Q: What does rev-vdW-DF2 give for Sn5S6 in R-3m?
A: The near-Fermi-level density of states (DOS, window half-width ≈ 0.4 eV) is 0.424 states/eV per atom.

Q: What does r²SCAN+SOC give for Y4SnSbS2 in P2/m (-1.6% biaxial strain in the (010) plane)?
A: The near-Fermi-level density of states (DOS, window half-width ≈ 0.2 eV) is 0.280 states/eV per atom.